hexagonal SrAg$_{5}$(0001) deposited on cubic ZnGa$_{2}$O$_{4}$(111) by r2SCAN+rVV10 with HSE06 band edges (remark: this method failed a lab check: a barrier's change between two metals on one substrate) => electron barrier 0.670 eV, hole barrier 3.75 eV
cubic Cu(111) deposited on cubic CaF$_{2}$(111) by r2SCAN+rVV10 with HSE06 band edges (remark: this method failed a lab check: a barrier's change between two metals on one substrate) => electron barrier 3.88 eV, hole barrier 5.61 eV